First-principles data

| crystal | symmetry | case | theory | remark | result | measured |
|---|---|---|---|---|---|---|
| LiSrAs | P63/mmc, no. 194 | - | QSGW | - | computed min. direct gap 2.449 eV | - |
| PNO2F6 | Cmmm, no. 65 | P = 1.5 GPa | HSE06+D3 | - | computed min. direct gap 5.517 eV | - |
| CdBe3S3Se | Pmm2 | -1.5% uniaxial strain along [100] | DD-RSH-CAM | - | computed min. direct gap 4.259 eV | - |
| LaCu2InO4 | P-3m1, no. 164 | (0001) in-plane biaxial strain of -3% | OFR2 | - | computed min. direct gap 0.886 eV | - |
| GaAsSSe3 | P1, no. 1 | lattice fixed to that of GaPSSe3 | DSH | - | computed min. direct gap 2.579 eV | - |
| CsKAg2O4 | C2, no. 5 | (001) in-plane biaxial strain of -1% | DFT-HSE06 | - | computed min. direct gap 3.123 eV | - |
| GeTeH2 | Cm, no. 8 | - | DFT-HSE06 | - | computed min. direct gap 2.731 eV | - |
| SrV2O6 | C2/m | on the lattice of CaV2O6 | DFT-HSE06 | - | computed min. direct gap 4.573 eV | - |
| PtSe2 | Fd-3m, no. 227 | - | MVS | - | computed min. direct gap 1.498 eV | - |
| YScIn2N4 | P4mm, no. 99 | (001) in-plane biaxial strain of -1% | DFT-PBEsol | - | computed min. direct gap 0.541 eV | - |
| CaSc2O4 | Fd-3m | - | revM06 | - | computed min. direct gap 7.881 eV | - |
| rock-salt SrS | - | - | AM05 | - | computed min. direct gap 2.950 eV | smallest direct gap 4.83 eV (NaCl type, single crystal, 2 K, direct gap at X point) |
| ordered BaS0.5Se0.5 | R3m, no. 160 | - | DFT-r2SCAN | - | computed min. direct gap 2.707 eV | - |
| α-SrSiO3 | C2/c | +1.6% biaxial strain in the (100) plane | DFT-HSE06 | - | computed min. direct gap 6.369 eV; energy relative to the unstrained structure 3.586 meV per atom; average in-plane stress (tensile positive) 2.338 GPa | - |
| ordered Sn0.25Si0.25Ge0.5 | P-4m2, no. 115 | ε_biax = -2.25% in the (001) plane, all other strains zero | DFT (LDA) | doubtful: the gap is so narrow that the bands may be crossed or inverted | computed min. direct gap 0.104 eV | - |
| NaAg3TiSe4 | P-43m | - | HISS | - | computed min. direct gap 2.857 eV | - |
| tetragonal scheelite BiVO4 | I41/a | -3% biaxial strain in the (110) plane | DFT-r2SCAN | - | computed min. direct gap 2.343 eV | - |
| RuGa2 | Fddd, no. 70 | P = 3 GPa | DFT-HSE06 | - | computed min. direct gap 1.547 eV | - |
| Y2ScGaN4 | Pmmm, no. 47 | lattice fixed to that of Y2ScInN4 | M06-SX | - | computed min. direct gap 1.702 eV | - |
| ordered Cd0.5Zn0.5Te | Pmc21, no. 26 | [100], [001] shear strain component = +3% | PBE0 | - | computed min. direct gap 2.439 eV | - |
| Sc2AlN3 | Immm, no. 71 | uniaxial [001] strain of -1% | DFT-PBEsol | - | computed min. direct gap 1.522 eV | - |
| K2PtSe2 | Immm, no. 71 | - | DFT (LDA) | - | computed min. direct gap 1.388 eV | - |
| Zn7Se6Te | R3m, no. 160 | - | DFT-PBEsol | - | computed min. direct gap 0.389 eV | - |
| ZnPb2Br5Cl | Cm, no. 8 | - | PBEsol+D3(BJ) | - | computed min. direct gap 2.991 eV | - |